Calculated properties

Calculations on Ca2ScIn3O8 (calcium scandium indium oxide) [Cm] with SevenNet-0 (machine-learned potential) yield a cell volume per atom of 12.9 Å^3/atom.
Calculations on a (010) slab of intermetallic SrPdNiGa5 [Imm2] (14.2 Å film) with DFT-LDA yield a calculated Eg of 0.00 eV.
Calculations on Au substituting for Zn in ilmenite-type ZnGeO3 [R-3] (1 in 8) with SOGGA yield a calculated E_LUMO − E_HOMO of 0.000 eV.
Calculations on TiZrO (titanium zirconium oxide) [P3m1] with r2SCAN meta-GGA yield a bulk modulus K of 179 GPa.
Calculations on Sn_Nb in CrNbCN [R3m] (1 in 7) with rev-vdW-DF2 yield a mean density of states in a window of roughly ±0.4 eV centred on EF of 0.452 states/eV per atom, a spin polarization near EF of 26.46 %, a total magnetic moment per cell of 14.33 μB and a largest atomic spin magnetic moment of 2.321 μB.
With r2SCAN+rVV10, we obtain for a (100) slab of VWMoGe6 (vanadium tungsten molybdenum germanide) [Fmm2] (9.3 Å film) a net magnetic moment μ of 0.27 μ_B/atom.
With r2SCAN+SOC, we obtain for Vac_Rh^0 in Hf2TiRh2NiAl3 [Amm2] (27-atom cell) a mean density of states in a window of roughly ±0.4 eV centred on EF of 0.533 states/eV per atom.
With SevenNet-l3i5 (machine-learned potential), we obtain for the (11-20) surface of CaLaAsSe [R3m] (10.7 Å film) a surface energy σ of 0.89 J/m².
With r2SCAN meta-GGA, we obtain for Zn_Ru in B2 TiRu (1 in 16) a mean density of states in a window of roughly ±0.4 eV centred on EF of 0.303 states/eV per atom.
With PET-OMat-S (machine-learned potential), we obtain for Pd_As (6-fold site) in arsenic triselenide [C2/m] (1 in 12) (remark: doubtful: it includes the strain energy of another functional's geometry) a substitution energy of 0.10 eV.
With r2SCAN meta-GGA, we obtain for Zr substituting for Sc in MgScCrS4 [Imma] (1 in 4) a substitution energy of 1.19 eV.
With LDA+SOC, we obtain for a (110)-oriented film of lanthanum dititanate (about 12 Å thick (on the ordered crystal's own axes), with S for the outermost O) an electron affinity (EA) of 3.46 eV.
With HSE06 hybrid DFT, we obtain for P_Se (6-fold site) in Y4Se3O2 [C2/m] (1 in 9) a mean density of states in a window of roughly ±0.4 eV centred on EF of 0.220 states/eV per atom.
Calculations on a sheet of Pt3SeS5 with rev-vdW-DF2 (remark: doubtful) yield an ionization energy of 6.24 eV.
Calculations on CuIn3 [P21/m] with r2SCAN meta-GGA yield a mean density of states in a window of roughly ±0.2 eV centred on EF of 0.352 states/eV per atom.
Calculations on a (001) slab of wolframite-type magnesium molybdate (4.9 Å film) with TM (remark: doubtful: it includes the strain energy of another functional's geometry) yield a surface energy σ of 0.87 J/m².
With rVV10, we obtain for ordered InSe0.75S0.25 [Pm] a polycrystalline shear modulus in the Voigt-Reuss-Hill approximation of 14.19 GPa, a Hill Young's modulus EH of 36.57 GPa and a Poisson's ratio νH in the Hill approximation of 0.288.
With MVS, we obtain for a (001) slab of NaCdAs (sodium cadmium arsenide) [Pnma] (8.0 Å film) an ionization energy of 3.42 eV.
Calculations on a neutral Al vacancy (next to 2 Ag, 4 Al, 1 Co and 3 Ru) in Ru3CoAgAl5 [Cm] (30-atom cell) with DFT (PBEsol) yield a mean density of states in a window of roughly ±0.4 eV centred on EF of 0.610 states/eV per atom, a spin polarization near EF of -24.96 %, a total magnetic moment per cell of 6.682 μB and a largest atomic spin magnetic moment of 1.784 μB.
Calculations on a (110) slab of intermetallic Y5Pd4In [P4/mmm] (4.9 Å film) with DFT (PBEsol) (remark: doubtful) yield a mean density of states in a window of roughly ±0.2 eV centred on EF of 0.622 states/eV per atom.
Calculations on the (110) surface of TiVRuSn [F-43m] (4.4 Å film) with DFT-LDA yield a mean density of states in a window of roughly ±0.2 eV centred on EF of 1.167 states/eV per atom, a spin polarization near EF of 22.67 % and a largest atomic spin magnetic moment of 1.913 μB.
Calculations on a (100) slab of intermetallic CaZrIr2Al [I-4m2] (8.4 Å film) with r2SCAN+SOC yield an E_vac − EF of 3.58 eV.
With DFT-LDA, we obtain for Cu_Ni in ordered Hf0.5Ti0.5Ni2 [F-43m] (1 in 16) a mean density of states in a window of roughly ±0.4 eV centred on EF of 1.128 states/eV per atom.
Calculations on a neutral Al-on-Ti antisite in TiAl7 [P2/m] (32-atom cell) with rev-vdW-DF2 yield a mean density of states in a window of roughly ±0.4 eV centred on EF of 0.451 states/eV per atom.
With HSE06 hybrid DFT, we obtain for Fr2CuF6 (francium copper fluoride) [Fm-3m] a largest atomic spin magnetic moment of 0.524 μB.
With r2SCAN meta-GGA, we obtain for a (001) slab of TaV2Si6 (tantalum vanadium silicide) [C222] (19.2 Å film) a mean density of states in a window of roughly ±0.2 eV centred on EF of 0.492 states/eV per atom.
With r2SCAN meta-GGA, we obtain for ruthenium diboride [Pmmn] a mean density of states in a window of roughly ±0.2 eV centred on EF of 0.191 states/eV per atom.
With MS-B86bl, we obtain for a neutral Rb vacancy (site 3 of 3) in FrRb3Se2 [P-4m2] (24-atom cell) a total magnetic moment per cell of 1 μB and a largest atomic spin magnetic moment of 0.112 μB.
Calculations on a (110) slab of intermetallic CaY2Ru [P4/mmm] (12.0 Å film) with HSE06 hybrid DFT yield an E_vac − EF of 3.13 eV.
Calculations on HfRhSi (hafnium rhodium silicide) [Pnma] with r2SCAN meta-GGA yield an a-axis lattice constant of 6.488 Å, a unit-cell parameter b of 3.900 Å and a cell parameter along the c axis of 7.408 Å.
With HSE12, we obtain for the (110) surface of Rb3TaSe2Po2 [Fmm2] (21.2 Å film) a calculated minimum direct band gap of 2.447 eV.
With SOGGA, we obtain for Ba2Pt6AlP (barium platinum aluminum phosphide) [R-3m] a mean density of states in a window of roughly ±0.2 eV centred on EF of 0.442 states/eV per atom.